First-principles data

1. amorphous InGaZnO$_{4}$, O atom (bonded to 2 In, 1 Ga and 1 Zn; to 2 In and 1 Ga without the defect; 3.44 Å from the defect) at an O vacancy (charge 0; the missing O was bonded to 3 In and 1 Ga; nearest metals In at 1.5 Å, In at 2.1 Å, Ga at 2.5 Å, In at 2.8 Å and Ga at 3.5 Å): DFT-r2SCAN (remark: such values missed their lab check; a learned potential made the glass) quadrupole coupling C_Q of ¹⁷O 2.95 MHz, field-gradient asymmetry η 0.67